Calculated properties

The etch step (*Ge)(*Si)(*SiH)SiH + HCl(g) → (*Ge)(*SiH)SiHCl + *SiH (HCl breaking the Si-Si back bond; Ge in place of one of the site's Si neighbours) on Si(100)-(2×1) surface with every surface dimer terminated by one H per atom (in-plane supercell area: 1.18 nm2) was studied in r²SCAN+rVV10 (remark: other bonds change too), where its zero-point correction to the activation barrier (from the adsorbed state) equals -0.03 eV, its zero-point correction to the transition-state energy (relative to the separated reactants) equals 0.00 eV and its zero-point correction to the reaction energy (from the separated reactants to the product) equals 0.07 eV.